MgNb2Si (space group P42/n); DFT (r2SCAN); energy of formation: -0.3 eV per atom
Ba3IrO5 (space group C2/c); r2SCAN+rVV10; energy of formation: -2.4 eV per atom
orthorhombic Tl₂Ba₂GeSe₅ (space group Immm); DFT (r2SCAN); energy of formation: -1.0 eV per atom
SnGeSb2 (space group Cm), no spin; r2SCAN+rVV10; energy of formation: 0.0 eV per atom
monoclinic ScAl₄Bi₄ (space group P2₁/c); r2SCAN+rVV10; energy of formation: -0.2 eV per atom
monoclinic La₂Mg₃N₄ (space group P2₁/m), no spin; DFT (r2SCAN); energy of formation: -1.1 eV per atom
LaInSe3 (space group C2/m); r2SCAN+rVV10; energy of formation: -1.4 eV per atom
monoclinic ZrCoPd₂ (space group Cm); DFT (r2SCAN); energy of formation: -0.6 eV per atom
orthorhombic Sr₂TiSiO₆ (space group Pna2₁), no spin; DFT (r2SCAN); energy of formation: -3.3 eV per atom
triclinic YCoGaTe₅ (space group P1̄); r2SCAN+rVV10; energy of formation: -0.6 eV per atom
TaNF2 (space group P21); r2SCAN+rVV10; energy of formation: -2.6 eV per atom
MgHfTi2C2 (space group P63/mmc); DFT (r2SCAN); energy of formation: -0.7 eV per atom
VO2 (space group P42nm); DFT (r2SCAN); energy of formation: -2.6 eV per atom [measured: VO2 (P21/c): formation enthalpy -717.6 kJ/mol (298.15 K)]
Mg2BiI (space group I-42d); r2SCAN+rVV10; energy of formation: -0.5 eV per atom
tetragonal MnPt₄Ag (space group P4/mmm); DFT (r2SCAN); energy of formation: -0.3 eV per atom
orthorhombic Zn₃InN₃ (space group Pmn2₁); DFT (r2SCAN); energy of formation: 0.0 eV per atom